At the DFT (r2SCAN) level, C2TaTiVW in Pm (uniaxially strained by +2.25% along [100], zero transverse strain) shows a mean distance to the nearest neighbour of 2.113 Å, a shortest distance from V to its first shell of neighbours of 2.071 Å and a longest distance from V to its first shell of neighbours of 2.125 Å. At the DFT (PBEsol) level, SnGe in F222 (-3.6% biaxial strain in the (100) plane, other dimensions held) shows a mean distance to the nearest neighbour of 2.687 Å, a shortest distance from Sn to its first shell of neighbours of 2.740 Å and a longest distance from Sn to its first shell of neighbours of 3.039 Å. According to DFT (PBEsol), CN3Ta2W2 in Cm (keeping the Ta2Nb2CN3 lattice) has a mean distance to the nearest neighbour of 1.974 Å and a mean distance from the W site to its 4 nearest neighbours of 2.052 Å. According to DFT (PBEsol), B4Mn3W3 in Amm2 (uniaxially strained by +3% along [001], zero transverse strain) has a mean distance to the nearest neighbour of 2.117 Å, a shortest distance from W to its first shell of neighbours of 2.306 Å and a longest distance from W to its first shell of neighbours of 2.346 Å. At the DFT (PBEsol) level, CoFe6Ni5 in P4/mmm (+3% (001) biaxial strain, out-of-plane dimension fixed) shows a mean distance to the nearest neighbour of 2.512 Å, a shortest distance from Fe to its first shell of neighbours of 2.502 Å and a longest distance from Fe to its first shell of neighbours of 2.552 Å. According to PBE+D3(BJ), GaS in R-3m (uniaxial strain ε = -3% along [1-100]) (remark: doubtful) has a mean distance to the nearest neighbour of 2.336 Å and a shortest distance from S to its first shell of neighbours of 2.336 Å. At the rev-vdW-DF2 level, Co3SSe2 in P4/nmm (on the lattice of Fe3SSe2) shows a mean distance to the nearest neighbour of 2.242 Å and a mean distance from the Co site to its 8 nearest neighbours of 2.416 Å. At the DFT (r2SCAN) level, ZrAs2 in Pnma (+4.5% shear strain between [100] and [010]) shows a mean distance to the nearest neighbour of 2.678 Å, a shortest distance from Zr to its first shell of neighbours of 2.756 Å and a longest distance from Zr to its first shell of neighbours of 2.977 Å. According to DFT (PBEsol), Os2Si3 in Pbcn (+3% (001) biaxial strain, out-of-plane dimension fixed) has a mean distance to the nearest neighbour of 2.412 Å, a shortest distance from Os to its first shell of neighbours of 2.400 Å and a longest distance from Os to its first shell of neighbours of 3.143 Å. At the DFT (PBEsol) level, Ba2O6SnTi in P4/mmm (keeping the Pb2SnTiO6 lattice) shows a mean distance to the nearest neighbour of 2.136 Å and a mean distance from the Ba site to its 12 nearest neighbours of 2.830 Å. According to rev-vdW-DF2, Sb4Se3Te3 in C2/m (+1.5% shear strain between [010] and [100]) has a mean distance to the nearest neighbour of 2.912 Å, a shortest distance from Sb to its first shell of neighbours of 2.820 Å and a longest distance from Sb to its first shell of neighbours of 3.162 Å. At the DFT (PBEsol) level, Co in Fm-3m shows a mean distance to the nearest neighbour of 2.450 Å, a lattice constant a of 3.465 Å and a mean distance from the Co site to its 12 nearest neighbours of 2.450 Å. In experiments on it, a = 3.544 Å (β, face-centered cubic, powder, 291 K, annealed at 793-823 K and quenched, X-ray diffraction). According to DFT (PBEsol), H4NbSn in R-3m (keeping the TiNbH4 lattice) has a mean distance to the nearest neighbour of 1.889 Å and a mean distance from the Sn site to its 8 nearest neighbours of 2.132 Å. At the DFT (PBEsol) level, kesterite-type Cu2NiSe4Sn (+1.5% (110) biaxial strain, out-of-plane dimension fixed) shows a mean distance to the nearest neighbour of 2.373 Å, a shortest distance from Sn to its first shell of neighbours of 2.633 Å and a longest distance from Sn to its first shell of neighbours of 2.644 Å. According to DFT (r2SCAN), Ge3LaRh in I4mm (keeping the LaRhSi3 lattice) has a mean distance to the nearest neighbour of 2.521 Å and a mean distance from the Ge site to its first shell of neighbours of 2.528 Å. According to DFT (PBEsol), ordered Ge0.75Si0.25 in P6_3mc (+3% shear, axes [0001] and [1-100]) has a mean distance to the nearest neighbour of 2.421 Å, a shortest distance from Si to its first shell of neighbours of 2.411 Å and a longest distance from Si to its first shell of neighbours of 2.430 Å.